Simulation summary

Formula & Space group & Case & observed & Method & Remark & Result \\
\hline
B3 aluminum phosphide & - & W-for-Al substitution (W_Al) & - & HSE06 & spin-orbit coupling matters here, and is left out; less sure for a partly filled d or f shell & charge-state transition level (+1/0) referenced to the VBM 1.64 eV; donor ionization energy (+1/0) 0.64 eV \\
4H-silicon carbide & - & Au-for-C substitution (Au_C), substitutional site 2b, coordination number 4 with Si ligands, mean bond length at the site 1.88 Å & - & DD-RSH-CAM & spin-orbit coupling matters here, and is left out; less sure for a partly filled d or f shell & charge-state transition level (+3/+2) referenced to the VBM 1.25 eV; charge-state transition level (+3/+2) under the CBM 2.08 eV; charge-state transition level (+2/+1) referenced to the VBM 1.75 eV; charge-state transition level (+2/+1) under the CBM 1.59 eV; charge-state transition level (+1/0) referenced to the VBM 2.43 eV; donor ionization energy (+1/0) 0.91 eV \\
α-silicon nitride & - & interstitial Cr atom (Cr_i) & - & r2SCAN with HSE06 band edges & a lower state may be missing; less sure for a partly filled d or f shell; a charge may not be stable; the host's gap may be too narrow & charge-state transition level (−1/−2) referenced to the VBM 5.50 eV; charge-state transition level (−1/−2) under the CBM 0.64 eV; charge-state transition level (−2/−3) referenced to the VBM 5.59 eV; charge-state transition level (−2/−3) under the CBM 0.54 eV \\
Se vacancy filled by CO in a freestanding 2H-MoSe2 monolayer & - & - & - & rev-vdW-DF2 & such values missed their lab check & charge-state transition level (+1/0) referenced to the VBM -0.15 eV; donor ionization energy (+1/0) 1.64 eV; (+1/0) transition level referenced to vacuum -5.68 eV; acceptor ionization energy (0/−1) 0.89 eV; charge-state transition level (0/−1) under the CBM 0.60 eV; (0/-1) transition level referenced to vacuum -4.64 eV \\
interstitial O in amorphous InGaZnO4 (cooled at 270 K/ps) & - & at a site where it rests at charge 0 as a peroxide ion, with O bonded to Ga at 2.10 Å, In at 2.19 Å, Ga at 2.28 Å, and O bonded to In at 2.22 Å, In at 2.24 Å & - & HSE06 & a learned potential made the glass; not checked against measurements, and a related check on crystals missed; one site in one model; includes a lasting rearrangement of the glass & charge-state transition level (0/−2) referenced to the VBM 1.44 eV \\
interstitial Ru in amorphous Al2SiO5 & - & cell average, taking the minimum-energy configuration from each cell & - & DD-PBE0 on r2SCAN geometries & not checked against measurements; a learned potential made the glass & charge-state transition level (+3/+2) referenced to the VBM 2.55 eV; charge-state transition level (+2/+1) referenced to the VBM 3.92 eV; charge-state transition level (+1/0) referenced to the VBM 4.85 eV; acceptor ionization energy (0/−1) 5.72 eV \\
wurtzite ZnO & P63mc & Br on O's site & - & r2SCAN with HSE06 band edges + a hydrogenic model with r2SCAN's band mass & the host's gap may be too narrow; this method missed its lab check & charge-state transition level (+1/0) referenced to the VBM 2.51 eV; donor ionization energy (+1/0) 0.03 eV \\
boron nitride & F-43m, No. 216 & C-for-N substitution (C_N) & - & DD-RSH-CAM & a charge may not be stable; a lower state may be missing; this method missed its lab check & charge-state transition level (+1/0) referenced to the VBM 0.25 eV; donor ionization energy (+1/0) 6.29 eV; acceptor ionization energy (0/−1) 1.49 eV; charge-state transition level (0/−1) under the CBM 5.05 eV \\
Cr on Mo's site beside O on S's site in free-standing monolayer 2H-MoS2 & - & - & - & rev-vdW-DF2 & its spin or shape changed in this method; such values missed their lab check & acceptor ionization energy (0/−1) 1.76 eV; charge-state transition level (0/−1) under the CBM -0.03 eV; (0/-1) transition level referenced to vacuum -4.40 eV \\
alpha-alumina & - & interstitial Ir atom (Ir_i), μ_tot(q = +1) = 0 μB, μ_tot(q = 0) = 1 μB & - & HSE06 & one charge is never the lowest (negative U) & charge-state transition level (+1/0) referenced to the VBM 5.50 eV; donor ionization energy (+1/0) 2.62 eV \\
wurtzite gallium nitride & - & O-for-N substitution (O_N) & GaN (wurtzite, P63mc): defect level below the conduction band 33 meV (for O, donor) & DD-RSH-CAM + a hydrogenic model with r2SCAN's band mass & this method missed its lab check & charge-state transition level (+1/0) referenced to the VBM 3.61 eV; donor ionization energy (+1/0) 0.03 eV \\
ferroelectric lithium tantalate & R3c, No. 161 & Hf-for-Li substitution (Hf_Li) & - & HSE06 & spin-orbit coupling matters here, and is left out; less sure for a partly filled d or f shell; the host's gap is unsure & charge-state transition level (+3/+2) referenced to the VBM 5.17 eV; charge-state transition level (+3/+2) under the CBM 0.32 eV \\
rutile titanium dioxide & - & Er-for-Ti substitution (Er_Ti) & - & HSE06 & the host's gap is unsure; not checked against measurements; 4f levels left out & charge-state transition level (+1/−1) referenced to the VBM 0.64 eV; charge-state transition level (+1/−1) under the CBM 2.77 eV \\
rutile GeO2 & P42/mnm & Y on Ge's site, in its lowest form at each charge & - & DD-r2SCAN & not checked against measurements & acceptor ionization energy (0/−1) 0.96 eV; pressure coefficient of ε(0/-1) − E_V 0 meV/GPa; pressure coefficient of the (0/-1) transition level relative to the conduction band, as depth below the CBM 52 meV/GPa \\
vacancy on an outer site of N in free-standing monolayer WSi2N4 & - & - & - & dielectric-dependent range-separated hybrid r2SCAN & such values missed their lab check & charge-state transition level (+1/0) referenced to the VBM 0.60 eV; donor ionization energy (+1/0) 2.66 eV; (+1/0) transition level referenced to vacuum -5.20 eV; acceptor ionization energy (0/−1) 1.72 eV; charge-state transition level (0/−1) under the CBM 1.54 eV; (0/-1) transition level referenced to vacuum -4.07 eV \\
zinc-blende Ge0.5Si0.5 & F-43m, No. 216 & Cu-for-Si substitution (Cu_Si) & - & DD-RSH-CAM & less sure for a partly filled d or f shell; a charge may not be stable; a lower state may be missing; this method missed its lab check & charge-state transition level (−1/−2) referenced to the VBM 0.94 eV; charge-state transition level (−1/−2) under the CBM 0.07 eV \\
zinc-blende indium antimonide & - & B-for-Sb substitution (B_Sb) & - & DD-RSH-CAM + a hydrogenic model with r2SCAN's band mass & an unsure finite-size correction; spin-orbit coupling matters here, and is left out; this method missed its lab check & acceptor ionization energy (0/−1) 0.02 eV; charge-state transition level (0/−1) under the CBM 0.42 eV; charge-state transition level (−1/−2) referenced to the VBM 0.07 eV; charge-state transition level (−1/−2) under the CBM 0.37 eV \\
HfSiO4 & I41/amd & interstitial B & - & HSE06 & a lower state may be missing; the host's gap may be too narrow; this method missed its lab check & charge-state transition level (+3/+1) referenced to the VBM 4.44 eV; charge-state transition level (+3/+1) under the CBM 2.78 eV; charge-state transition level (+1/−1) referenced to the VBM 5.22 eV; charge-state transition level (+1/−1) under the CBM 2.00 eV \\
monoclinic HfO2 & P21/c & Mo on Hf's site & - & DD-RSH-CAM & less sure for a partly filled d or f shell; a charge may not be stable & charge-state transition level (−1/−4) referenced to the VBM 6.56 eV; charge-state transition level (−1/−4) under the CBM 0.22 eV \\
Pt on W's site in free-standing monolayer 2H-WSe2 & - & - & - & r2SCAN+rVV10 + spin-orbit coupling & its spin or shape changed in this method; such values missed their lab check & charge-state transition level (+1/0) referenced to the VBM -0.06 eV; donor ionization energy (+1/0) 1.48 eV; (+1/0) transition level referenced to vacuum -5.15 eV; acceptor ionization energy (0/−1) 0.94 eV; charge-state transition level (0/−1) under the CBM 0.48 eV; (0/-1) transition level referenced to vacuum -4.15 eV \\
anosovite-type tantalum(V) nitride & - & interstitial Ru atom (Ru_i) & - & DD-RSH-CAM & a lower state may be missing; less sure for a partly filled d or f shell; this method missed its lab check & charge-state transition level (+4/+2) referenced to the VBM 0.52 eV; charge-state transition level (+4/+2) under the CBM 1.78 eV; charge-state transition level (+2/+1) referenced to the VBM 1.30 eV; charge-state transition level (+2/+1) under the CBM 1.00 eV; charge-state transition level (+1/0) referenced to the VBM 2.14 eV; donor ionization energy (+1/0) 0.16 eV \\
HfZrO4 & Pc & Ag on Hf's site, an ordered alloy, in its lowest form at each charge & - & DD-r2SCAN & not checked against measurements & charge-state transition level (−2/−3) referenced to the VBM 3.26 eV; pressure coefficient of ε(-2/-3) − E_V 43 meV/GPa; pressure coefficient of the (-2/-3) transition level relative to the conduction band, as depth below the CBM -29 meV/GPa \\
single Au adatom on a freestanding 1T-SnS2 monolayer & - & - & - & rev-vdW-DF2 & depends on the cell's size; such values missed their lab check & acceptor ionization energy (0/−1) 1.60 eV; charge-state transition level (0/−1) under the CBM -0.11 eV; (0/-1) transition level referenced to vacuum -5.35 eV \\
diamond-cubic Ge & - & Er on Ge's site & - & HSE06 & an unsure finite-size correction; not converged with the cell's size; spin-orbit coupling matters here, and is left out; a charge may not be stable; this method missed its lab check; 4f levels left out & charge-state transition level (+1/0) referenced to the VBM 0.01 eV; donor ionization energy (+1/0) 0.75 eV \\